Simulation summary

compound	symmetry	system	functional	remark	result
intermetallic Fe₃Co₂Ni	P4/mmm	+3% uniaxial strain along [001]	LDA	doubtful: the average over energy may be far from the value at the Fermi level itself, and can even change the other way	D(E) averaged from about 0.2 eV below to about 0.2 eV above EF 1.207 states/eV per atom; spin polarization around the Fermi energy -73.91 %
BaPt2	Fd-3m	-	LDA	-	D(E) averaged from about 0.2 eV below to about 0.2 eV above EF 0.542 states/eV per atom
A15 niobium-germanium	Pm3̄n	-	r2SCAN	doubtful: the average over energy may be far from the value at the Fermi level itself, and can even change the other way	D(E) averaged from about 0.2 eV below to about 0.2 eV above EF 1.347 states/eV per atom
magnesium lanthanum germanide (MgLa₂Ge₂)	P4/mbm	-3% uniaxial strain along [110]	PBEsol	-	D(E) averaged from about 0.2 eV below to about 0.2 eV above EF 0.403 states/eV per atom; energy relative to the unstrained structure 7.758 meV per atom; uniaxial tensile stress (negative in compression) -3.147 GPa